Computed values

Task: estimate the r²SCAN result for Sc substituting for Ta in double perovskite Sr2AlTaO6 (Fm-3m) (1 in 4).
Answer: cell parameter a 7.815 Å, ⟨d⟩ from the doped site to its 6 NNs 2.063 Å and atomic volume change ΔΩ/Ω_0 1.091 %